HSE06 hybrid DFT gives BaPt2Zn2 [#139] (1 GPa) a volume of 21.0 Å³/atom. GGA-PBEsol gives K2SnTaO6 [#225] (remark: doubtful) a phonon-limited resistivity at 300 K of 29.7 μΩ cm.